A H–H defect pair (Hᵢ–Hᵢ) in quartz (SiO₂) (P3₂21, no. 154) (charge -1, spin 1/2, about C2 symmetry, nucleus: O with 2 Si at 1.58 to 1.73 Å, 2.23 Å from the atom with the most spin, mean of 2 alike) was studied in r2SCAN on HSE06 geometries (remark: this charge is never the stable one), where its CQ(¹⁷O) equals -4.46 MHz and its atomic spin population (Voronoi partitioning) equals 0.026 electrons.